DFT results

Crystal & Symmetry & System & Functional & Remark & Enthalpy relative to the R-3c phase [meV atom⁻¹] \\
\hline
NbLiO$_3$ & No. 161 & at 12 GPa & MACE-MPA-0 (machine-learned potential) & - & -44.19 \\
LaLuO3 & Pnma & at 4 GPa & PBEsol & - & -52.29 \\
Sc$_2$O$_3$ & No. 160 & at 4 GPa & LDA & doubtful: it includes the strain energy of another functional's geometry & 126.0 \\
cubic perovskite AlYO$_3$ & - & at 2 GPa & PET-OMat-S (machine-learned potential) & - & 103.1 \\
NbLiS$_3$ & No. 9 & at 16 GPa & PBEsol & - & -127.5 \\